{"formula": "Mg3 S2 Te1", "sg": "#157", "xc": "DFT (PBE)", "remark": "doubtful: it includes the strain energy of another functional's geometry", "E_f [eV per atom]": -1.2}